Computed values

[SevenNet-0 (machine-learned potential)] orthorhombic CdCu₂HfSe₂Te₂ (space group Fmm2), +1% equibiaxial strain in (001), other strain components zero: strain energy Es = 1.562 meV/atom, mean in-plane stress (negative in compression) = 0.875 GPa
[DFT-r2SCAN] InGa4As2Sb3 (space group Imm2), +2% biaxial strain in the (001) plane, other dimensions held: strain energy Es = 8.375 meV/atom, mean in-plane stress (negative in compression) = 2.327 GPa
[DFT-r2SCAN] trigonal Al₂BP₃ (space group P3m1), biaxial ε∥ = -0.5%, (0001) plane: strain energy Es = 0.609 meV/atom, mean in-plane stress (negative in compression) = -1.062 GPa
[DFT-PBEsol] rhombohedral ordered Mg₀.₅Cd₀.₅O (space group R3̄m), biaxial ε∥ = -1%, (0001) plane: strain energy Es = 2.062 meV/atom, mean in-plane stress (negative in compression) = -2.788 GPa
[DFT-PBEsol] LiNbO3-type ZnSnO3 (space group R3c), +1.5% uniaxial strain along [0001]: strain energy Es = 1.460 meV/atom, σ_uniaxial (tensile > 0) = 2.784 GPa
[DFT-PBEsol] orthorhombic Mg₃O₈V₂ (space group Cmce), biaxial ε∥ = +1.5%, (100) plane: strain energy Es = 3.630 meV/atom, mean in-plane stress (negative in compression) = 3.466 GPa
[PET-OMat-S (machine-learned potential)] Ca5NbO6 (space group C2/m), +2.4% uniaxial strain along [100], other dimensions held: strain energy Es = 4.919 meV/atom, σ_uniaxial (tensile > 0) = 4.657 GPa
[SOGGA11] tetragonal AsNb (space group I4₁md), +2.4% equibiaxial strain in (100), other strain components zero: strain energy Es = 18.52 meV/atom, mean in-plane stress (negative in compression) = 7.442 GPa